Compound, Space group, System, Functional, Remark, "Equilibrium activation energy Q for diffusion via Os vacancies in the Os-rich limit, measured from its lowest-energy site [eV]", "Equilibrium E_a for Al-vacancy-assisted diffusion from the ground-state site, Os-rich [eV]", "Equilibrium E_a for Os-vacancy-assisted diffusion from the ground-state site, Al-rich [eV]", "Equilibrium activation energy Q for diffusion via Al vacancies in the Al-rich limit, measured from its lowest-energy site [eV]"
AlOs, Pm-3m, "Ca solute, Δμ_i ≤ 0 and vacancy E_f ≥ 0 as the only bounds on the rich limits, no limits from other compounds", r2SCAN meta-GGA, this method missed its lab check; this route is in doubt, 3.92, 6.71, 3.04, 9.36